{"compound": "Ag₂Co₈Ni", "space_group": "C2/m, no. 12", "method": "PET-OMat-S (machine-learned potential)", "remark": "without LO-TO splitting", "top optical phonon [cm-1]": 273}
{"compound": "Ga₅Ru₂Sr", "space_group": "Immm, no. 71", "method": "HSE06 hybrid DFT", "calculated band gap [eV]": 0.00}